{"formula": "In2Al5P7", "sg": "#160", "xc": "DFT (PBEsol)", "harmonic average of the effective mass of holes over crystal directions [m_0]": 0.352}
{"formula": "Zr6PdSe2", "sg": "P-62m", "xc": "HSEsol", "calculated Eg [eV]": 0.00}
{"formula": "Sc3TiSn2N2", "sg": "#156", "case": "-0.8% biaxial strain parallel to (0001)", "xc": "HSE06 hybrid DFT", "DOS within ~0.2 eV of EF [states/eV per atom]": 0.299, "strain energy [meV atom⁻¹]": 1.939, "half-trace of the in-plane stress tensor (compression negative) [GPa]": -2.473}
{"formula": "Ga6AlN3As4", "sg": "#44", "case": "under +1.12% shear between [010] and [001]", "xc": "HSE06 hybrid DFT", "calculated minimum direct band gap [eV]": 0.417}
{"formula": "C18H12P4", "sg": "#2", "xc": "r²SCAN+D4+SOC", "remark": "doubtful: it includes the strain energy of another functional's geometry", "E_f [eV atom⁻¹]": 0.17}
{"formula": "Pd6Si", "sg": "P4/mmm", "xc": "DFT (PBEsol)", "DOS within ~0.2 eV of EF [states/eV per atom]": 0.616}
{"formula": "MnFe8Pd2Ni", "sg": "#25", "xc": "HISS", "magnetization M [μ_B/atom]": 2.47}
{"formula": "Li2CdSiS2Se2", "sg": "#42", "xc": "OFR2", "average volume per atom [Å^3/atom]": 21.7}